1. Pb-substituted perovskite BaTiO$_{3}$ (6 Pb on Ba sites per 8 formula units), single stress-free SQS, space group P4mm, pseudocubic axes a ≤ b ≤ c, single-domain response at 0 K and constant strain: DFT (PBEsol) (remark: the same calculation in r2SCAN+rVV10 missed its lab check; the cell is polar, so this may be a frozen ferroelectric's response) effective dielectric constant along the b axis over a ±1 MV/cm field range 135, field-induced polarization along b at 1 MV/cm 11.90 μC/cm2, b-axis energy storage density (ESD) at 1 MV/cm 5.75 J/cm³
2. reaction Si2H6* → 2 SiH3* on Rh(111) precovered with 1.3 hfac per nm², 1.57 nm² cell, hfac: hexafluoroacetylacetonate: harmonic transition-state theory on RPBE//rev-vdW-DF2 (remark: it may split as it lands; the path may rise further; only an estimate, as no saddle converged; further bonds break past the saddle; the reactant is unbound in this method, so this means little) lg(k$_{fwd}$/s⁻¹) at 200 °C 6.5, lg(k$_{fwd}$/s⁻¹) at 300 °C 7.3, lg(k$_{fwd}$/s⁻¹) at 400 °C 7.8
3. the reaction Si(CH3)3(OC(CH3)(CHC(CH3)(O)))* → acac* + Si(CH3)3* on Cu(111), acac: acetylacetonate: RPBE//rev-vdW-DF2 (remark: the reactant is unbound in this method, so this means little) activation energy (E$_{a}$) relative to the adsorbed reactant state 2.14 eV
4. O vacancy near the interface of orthorhombic HfO$_{2}$(100) on amorphous Al$_{2}$O$_{3}$, interface 2, depth 1.0 Å into a-Al$_{2}$O$_{3}$, CN(Al) = 2, CN(Hf) = 1: HSE06 hybrid DFT (remark: one site in one model; this method missed its lab check) CTL (+1/0) relative to the o-HfO$_{2}$ VBM 3.80 eV, E$_{CBM}$(orthorhombic HfO$_{2}$) − ε(+1/0) 2.23 eV, thermodynamic transition level ε(+1/0) relative to the valence band maximum of amorphous Al$_{2}$O$_{3}$ 3.33 eV, depth of the (+1/0) defect level below the conduction band edge of amorphous Al$_{2}$O$_{3}$ 2.10 eV
5. (Al,Gd):Hf$_{0.5}$Zr$_{0.5}$O$_{2}$, tetragonal P42/nmc, 6.25% Al plus 6.25% Gd cation-site substitution with compensating vacancies on 3.12% of O sites, relaxed lattice parameters and positions (zero stress), one Hf$_{14}$Zr$_{14}$Al$_{2}$Gd$_{2}$O$_{62}$ SQS, no configurational averaging: HSE06 on r²SCAN+rVV10 geometries (remark: the same calculation in r2SCAN+rVV10 missed its lab check; the tetragonal cell is distorted, and is tetragonal only on average) relative energy (polar Pca2_1 phase = 0) -59.9 meV per formula unit
6. surface-fluorinated α-Al$_{2}$O$_{3}$(0001), 10.2 F nm⁻², reaction Al* + 3 F* + 3 NH3(g) → Al vacancy + Al(NH2)3(g) + 3 HF(g) at a top Al atom (originally bonded to 3 F and 3 O), with surface reconstruction, 1.37 nm² surface cell: RPBE//r²SCAN+rVV10 (remark: r2SCAN+rVV10 missed its lab check on which materials etch; the surface has many rebuilt forms, and lower ones may exist) overall reaction energy, normalized per atom removed 5.79 eV
7. Ru(0001), with a quarter layer of O in hcp hollows (2×2), band of the symmetric N-C stretch of CH3 bonded to N (4 modes per cell) at the reacting site after the step Ti(NMe2)4 → Ti(NMe2)3* + NMe2*, A$_{cell}$ = 1.0 nm²: r²SCAN+rVV10 (remark: not checked against measurements; the product may have lower forms) IR intensity per cell with the field normal to the surface 41 km/mol
8. amorphous 2:1:2 indium-gallium-zinc oxide, O atom (bonded to 3 In; 2.09 Å from the defect) at interstitial H (charge +1; as a hydroxyl; nearest metals Zn at 2.5 Å, Zn at 2.6 Å, In at 2.8 Å, In at 2.8 Å and In at 3.2 Å): r2SCAN meta-GGA (remark: such values missed their lab check; a learned potential made the glass; includes a lasting rearrangement of the glass) ¹⁷O quadrupolar coupling constant C_Q 4.13 MHz, quadrupolar asymmetry 0.16